Simulation summary

r2SCAN on r2SCAN+rVV10 geometries predicts that a free-standing (111) slab of polar orthorhombic (Pca21) HfO2 with 5 cation layers (polar axis c, with 4 × (O added as a peroxide) on each face per 45 Å² cell) (remark: not checked against measurements; the relaxation didn't fully converge; unsure, as the film's gap is nearly or fully closed in r2SCAN+rVV10; without spin, though a triplet is lower in r2SCAN+rVV10; includes the effect of the field from its faces' net charge) has an excess energy per surface area (mean of both faces, relative to the crystal and free O2 at 0 K) of 2.299 J/m², an energy relative to the bulk monoclinic (P21/c) phase and free O2 at 0 K of 706.3 meV per cation and an energy change from the bare film (per O added as a peroxide, taking up O2, negative if favorable) of 0.559 eV.

LDA on r2SCAN+rVV10 geometries predicts that a free-standing (011) slab of polar orthorhombic (Pca21) Hf0.5Zr0.5O2 with 8 cation layers (polar axis c, Hf and Zr in alternate planes, with 1 × (O added as a peroxide) on each face per 37 Å² cell, faces named by its polarization as cut) (remark: not checked against measurements; the film left that phase as it relaxed, and what it became depends on the search) has an excess energy per surface area (mean of both faces, relative to the crystal and free O2 at 0 K) of 1.387 J/m², an energy relative to the bulk monoclinic (P21/c) phase and free O2 at 0 K of 449.0 meV per cation and a vacuum level at the polarization's positive face minus that at its negative face of 0.01 eV.

one-shot HSE06 on r2SCAN+rVV10 orbitals and geometries gives a free-standing (001) slab of polar orthorhombic (Pca21) ZrO2 with 6 cation layers (polar axis c, with 1 H2O taken up on each face per 27 Å² cell, faces named by its polarization as cut) (remark: not checked against measurements; the film left that phase as it relaxed, and what it became depends on the search) an excess energy per surface area (mean of both faces, relative to the crystal and free H2O at 0 K) of 0.389 J/m².

LDA on r2SCAN+rVV10 geometries gives a (0001)-cut slab of B4 (wurtzite, P63mc) GaN with 6 cationic layers and vacuum on both sides (2×2 cell, with 1 × (NH2⁻ added on the positive face and H⁺ added on the negative face) per 35 Å² cell) (remark: not checked against measurements; unsure, as the film's gap is nearly or fully closed in r2SCAN+rVV10; without spin, though a triplet is lower in r2SCAN+rVV10; includes the effect of the field from its faces' net charge; it may have no barrier to the lower form; only metastable) an excess energy per surface area (mean of both faces, relative to the crystal and free NH3 at 0 K) of 2.106 J/m², an energy relative to the bulk wurtzite (P63mc) phase and free NH3 at 0 K of 384.8 meV per cation and an energy change from the bare film (per pair of charges put on the faces, taking up NH3, negative if favorable) of -4.898 eV.